First-principles data

| Compound | Symmetry | System | Theory | Remark | Result |
|---|---|---|---|---|---|
| tetragonal rutile SnO2 | - | Rh(Sn) center, charge +1, spin 1, about D2h symmetry, nucleus: O with 1 Rh at 1.96 Å and 2 Sn at 2.10 to 2.13 Å, 1.96 Å from the atom with the most spin, mean of 4 alike | r²SCAN on HSE06 geometries | the sign means little, as η is near 1 | quadrupole coupling eQVzz/h of ¹⁷O 5.10 MHz |
| GaAs | - | Vac(As)-H(i) pair, charge +2, C3v symmetry, local vibrational mode: the highest of 2, mainly a stretch of Ga-H | r2SCAN | - | isotope shift of the harmonic wavenumber (D in place of the defect's H) -472.9 cm-1; harmonic H/D wavenumber ratio (D in place of the defect's H) 1.405 |
| reaction Si2H6* → 2 SiH3* on Si-terminated tetragonal WSi2(112) precovered with 14.5 Si per nm² | - | 1.24 nm² of surface per periodic cell | rev-vdW-DF2 | the layer rearranges into a lower form than its reference; the search may have missed a lower arrangement of the layer | Si-Si distance in the transition state (breaking bond) 2.52 Å; magnitude of the transition state's imaginary frequency (rigid slab) 154 cm-1; net Bader charge on the adsorbate in the transition state 0.04 e; zero-point correction to the forward barrier -0.01 eV |
| bixbyite In2O3 | Ia-3 | Ir(In) center, charge +2, spin 1, on the In site with 6 O at a mean 2.18 Å, about Ci symmetry, nucleus: O with 1 Ir at 2.02 Å and 3 In at 2.22 to 2.28 Å, 2.02 Å from the atom with the most spin, mean of 2 alike | DD-PBE0 on HSE06 geometries | - | isotropic ¹⁷O hyperfine coupling a -0.29 MHz; axial ¹⁷O hyperfine coupling b (A∥ = a + 2b) -2.27 MHz; quadrupole coupling eQVzz/h of ¹⁷O -5.29 MHz; net spin on the atom (in its Voronoi cell) 0.019 electrons |
| low quartz (SiO2) | - | B(i) center, N↑ − N↓ equivalent to 1 μB at q = 0 and 0 μB at q = -1, higher-lying local minimum at q = 0 | DD-r²SCAN | one charge is never the lowest (negative U); one vibration describes it poorly; such barriers missed their lab check, and real ones can be far lower | Marcus capture barrier (hole capture at charge -1) 2.26 eV |
| N_O with added H near the a-HfO2/a-InGaZn4O7 interface | - | d_int = 6.7 Å (in a-InGaZn4O7, from interface #1) | HISS | one site in one model; one charge is only metastable; the glass itself may hold the carrier; the passivant doesn't stay bonded at the defect; includes a wider rearrangement of the stack; an unsure charge correction; its depth differs with its charge; the same calculation in HSE06 missed its lab check | transition level above valence band of amorphous InGaZn4O7 (+5/+4) 3.90 eV |
| an As dangling bond (backed by two Ga) with added SH near the interface of Al2O3 on As-terminated GaAs(001) | - | 0.7 Å into the GaAs from interface 1, the upper As-terminated (001) face of GaAs against Al2O3 | TASK | one site in one model; one charge is only metastable; a lower structure may be missing; the passivant also bonds to other atoms; the same calculation in HSE06 missed its lab check | transition level above valence band of GaAs (+2/+1) -0.26 eV |
| adsorbate-free GaN(10-10) | - | ordered monolayer of the sulfonic acid C6H6O3S (R-SO3H → RSO3* + H*, R = phenyl, H* on a surface anion), surface density 4.06 molecules per nm², 2 in each cell | rev-vdW-DF2 | this kind of calculation missed its lab check | monolayer thickness (from the uncoated surface's top atom to the molecules', not counting H) 6.8 Å |
| β-Ga2O3 | C2/m | C on O's site next to interstitial H, on the O site with 3 Ga neighbours at a mean 1.91 Å, net spin 1 μB at charge 0 and 0 μB at charge -1 | HISS + one-dimensional multiphonon theory with HSE06 coupling | one charge is never the lowest (negative U); other routes probably dominate; depends on where the coupling is taken; such values missed their lab check badly, and real capture can be far faster | direct multiphonon capture cross-section at 300 K (electron capture at charge 0) 1.6e-20 cm² |
| TaN | P-62m | W(i) center | PBEsol on r²SCAN geometries | not checked against measurements; may not be converged with the cell's size | solution energy (against bulk W) 10.20 eV |
| monoclinic ZrO2 | - | Hf(Zr)-Mg(Zr) pair, charge 0, atom: Mg with 7 O at 2.03 to 2.35 Å, part of the defect | HSE06 ΔSCF on r²SCAN geometries | such values missed their lab check, which had only other elements; the frozen core may make Mg's shifts 10 to 20% too large | core-level Mg 2p binding-energy shift (relative to Mg on Zr's site at charge -2) 0.48 eV |
| a-In-Ga-O (cation ratio In:Ga = 1:2) | - | O atom (bonded to 1 In and 2 Ga; 3.99 Å from the defect) at interstitial H (charge -1; as a hydroxyl; nearest metals Ga at 2.5 Å, In at 2.7 Å, Ga at 3.1 Å, In at 3.2 Å and Ga at 3.2 Å) | r2SCAN | such values missed their lab check; a learned potential made the glass; the structure isn't a minimum in HSE06; metals trap two of the electrons, and in HSE06 such forms are almost never as stable as charge +1; includes a lasting rearrangement of the glass | quadrupole coupling C_Q of ¹⁷O 5.85 MHz; field-gradient asymmetry η 0.20 |